DFT results

Formula; Case; Method; Remark; Initial-state O 1s binding-energy shift (relative to its element's mean in the defect-free film) [eV]; Initial-state O 1s binding-energy shift (relative to the same atom without the defect) [eV]
InGaZnO₄ (amorphous); "O atom (bonded to 2 In and 2 Zn; 3.92 Å from the defect) at interstitial H (charge -1; as a hydroxyl; nearest metals Zn at 2.4 Å, Ga at 2.5 Å, Ga at 2.5 Å, In at 2.7 Å and Zn at 3.2 Å)"; DFT-r2SCAN; "not checked against measurements; a learned potential made the glass; metals trap two of the electrons, and in HSE06 such forms are almost never as stable as charge +1; includes a lasting rearrangement of the glass; without the cell's charged background, about 0.2 eV higher per unit of positive charge; with the core hole its sign may differ"; 0.22; 0.56